compound, space group, functional, remark, result
Ge2S3SeSn2, Cm, DFT (PBEsol), -, VRH shear modulus G 25.24 GPa; VRH-averaged elastic modulus E 64.51 GPa; Poisson's ratio ν_H in the Hill approximation 0.278; longitudinal sound velocity v_l (polycrystalline) 3.962 km s⁻¹; aggregate shear-wave velocity V_S 2.197 km s⁻¹; Debye characteristic temperature from elastic data 259.5 K
BaP2Pd2Y, P-3m1, PET-OMat-S (machine-learned potential), -, VRH shear modulus G 31.06 GPa; VRH-averaged elastic modulus E 82.97 GPa; C11 145.9 GPa; C12 92.24 GPa; C13 49.53 GPa; C33 108.2 GPa
BrClHNa, Cm, PET-OMAD-S (machine-learned potential), -, VRH shear modulus G 2.25 GPa; VRH-averaged elastic modulus E 6.36 GPa; Poisson's ratio ν_H in the Hill approximation 0.416; longitudinal sound velocity v_l (polycrystalline) 2.640 km s⁻¹; aggregate shear-wave velocity V_S 0.999 km s⁻¹; Debye characteristic temperature from elastic data 114.3 K
Mg3Hg3Se4Te2, P3m1, DFT (PBEsol), -, VRH shear modulus G 13.38 GPa; VRH-averaged elastic modulus E 36.47 GPa; C11 69.07 GPa; C12 37.05 GPa; C13 30.31 GPa; C33 66.19 GPa
SrC2N2Se2, C2/c, DFT (PBEsol), -, VRH shear modulus G 13.38 GPa; VRH-averaged elastic modulus E 34.15 GPa; Poisson's ratio ν_H in the Hill approximation 0.276; longitudinal sound velocity v_l (polycrystalline) 3.508 km s⁻¹; aggregate shear-wave velocity V_S 1.951 km s⁻¹
Bi2CsRbZn2, P-3m1, DFT (PBEsol), -, VRH shear modulus G 13.76 GPa; VRH-averaged elastic modulus E 34.37 GPa; C11 58.58 GPa; C12 25.13 GPa; C13 6.99 GPa; C33 29.41 GPa
BaNi, P63/mmc, MACE-MPA-0 (machine-learned potential), -, VRH shear modulus G 13.52 GPa; VRH-averaged elastic modulus E 35.71 GPa; C11 52.23 GPa; C12 23.98 GPa; C13 18.44 GPa; C33 75.43 GPa
Ag2NiSn, P4/mmm, MACE-MPA-0 (machine-learned potential), -, VRH shear modulus G 23.37 GPa; VRH-averaged elastic modulus E 64.38 GPa; C11 111.0 GPa; C12 94.62 GPa; C13 67.20 GPa; C33 112.5 GPa
Al3InP3Sb, R3m, PET-OMAD-S (machine-learned potential), -, VRH shear modulus G 31.57 GPa; VRH-averaged elastic modulus E 82.03 GPa; C11 113.8 GPa; C12 47.54 GPa; C13 39.92 GPa; C33 130.4 GPa
CoRu3Sn8, P422, MACE-MPA-0 (machine-learned potential), -, VRH shear modulus G 50.63 GPa; VRH-averaged elastic modulus E 132.7 GPa; C11 203.8 GPa; C12 80.27 GPa; C13 74.99 GPa; C33 183.8 GPa
Al4GaN5, Immm, PET-OMat-S (machine-learned potential), -, VRH shear modulus G 178.7 GPa; VRH-averaged elastic modulus E 435.7 GPa; Poisson's ratio ν_H in the Hill approximation 0.219; longitudinal sound velocity v_l (polycrystalline) 10.24 km s⁻¹; aggregate shear-wave velocity V_S 6.142 km s⁻¹; Debye characteristic temperature from elastic data 984.3 K
LaYAuZn, P4mm, MACE-MPA-0 (machine-learned potential), -, VRH shear modulus G 25.02 GPa; VRH-averaged elastic modulus E 65.75 GPa; C11 82.48 GPa; C12 44.20 GPa; C13 46.08 GPa; C33 93.39 GPa
half-Heusler PtSbY, -, DFT (PBEsol), -, VRH shear modulus G 53.27 GPa; VRH-averaged elastic modulus E 137.7 GPa; C11 180.2 GPa; C12 75.93 GPa; C44 54.04 GPa; Poisson's ratio ν_H in the Hill approximation 0.293
MoSi4TiV2, Pm, MACE-MPA-0 (machine-learned potential), -, VRH shear modulus G 82.45 GPa; VRH-averaged elastic modulus E 208.3 GPa; Poisson's ratio ν_H in the Hill approximation 0.263; longitudinal sound velocity v_l (polycrystalline) 6.855 km s⁻¹; aggregate shear-wave velocity V_S 3.888 km s⁻¹; Debye characteristic temperature from elastic data 538.9 K
MgZn5Te6, P3m1, MACE-MPA-0+D3(BJ) (machine-learned potential), -, VRH shear modulus G 17.98 GPa; VRH-averaged elastic modulus E 48.15 GPa; C11 75.43 GPa; C12 41.17 GPa; C13 30.62 GPa; C33 92.12 GPa
K2Mg2PSb, P4mm, PET-OMat-S (machine-learned potential), -, VRH shear modulus G 16.76 GPa; VRH-averaged elastic modulus E 40.86 GPa; C11 58.54 GPa; C12 7.01 GPa; C13 13.54 GPa; C33 35.95 GPa
Li4S6SiSn, Cm, DFT (PBEsol), -, VRH shear modulus G 14.61 GPa; VRH-averaged elastic modulus E 38.47 GPa; Poisson's ratio ν_H in the Hill approximation 0.317; longitudinal sound velocity v_l (polycrystalline) 4.699 km s⁻¹; aggregate shear-wave velocity V_S 2.433 km s⁻¹
Al7As3Bi2P2, R3m, SevenNet-l3i5 (machine-learned potential), -, VRH shear modulus G 23.70 GPa; VRH-averaged elastic modulus E 62.37 GPa; C11 90.63 GPa; C12 39.05 GPa; C13 36.90 GPa; C33 102.0 GPa
BiCuZn, F-43m, PET-OMat-S (machine-learned potential), -, VRH shear modulus G 11.46 GPa; VRH-averaged elastic modulus E 32.12 GPa; C11 70.63 GPa; C12 45.72 GPa; C44 10.85 GPa; Poisson's ratio ν_H in the Hill approximation 0.401
AlAsGa2O7, Cm, SevenNet-0 (machine-learned potential), -, VRH shear modulus G 52.86 GPa; VRH-averaged elastic modulus E 141.2 GPa; Poisson's ratio ν_H in the Hill approximation 0.336; longitudinal sound velocity v_l (polycrystalline) 6.843 km s⁻¹; aggregate shear-wave velocity V_S 3.404 km s⁻¹; Debye characteristic temperature from elastic data 501.1 K
Ba4O3, P-43m, BEEF-vdW, -, VRH shear modulus G 9.68 GPa; VRH-averaged elastic modulus E 26.33 GPa; C11 39.44 GPa; C12 27.11 GPa; C44 13.10 GPa
Ce2TiAlO6, R-3, MACE-MPA-0 (machine-learned potential), doubtful: the cell is unstable against strain in DFT, VRH shear modulus G 61.07 GPa; VRH-averaged elastic modulus E 164.5 GPa; C11 258.4 GPa; C12 150.9 GPa; C13 132.1 GPa; C33 264.7 GPa
Sc6In3PN2, C2/m, PET-OMat-S (machine-learned potential), -, VRH shear modulus G 53.62 GPa; VRH-averaged elastic modulus E 131.9 GPa; highest Γ-point phonon frequency of the simulation cell 441.7 cm-1; enthalpy of mixing ΔH_mix from the R-3m end members Sc2InN and Sc2InP 38.07 meV/atom; Poisson's ratio ν_H in the Hill approximation 0.230; longitudinal sound velocity v_l (polycrystalline) 5.573 km s⁻¹
AgCdCuGeS4, I-4, PET-MAD-S 1.6+D3(BJ) (machine-learned potential), -, VRH shear modulus G 18.16 GPa; VRH-averaged elastic modulus E 50.03 GPa; C11 84.99 GPa; C12 64.67 GPa; C13 59.69 GPa; C33 76.49 GPa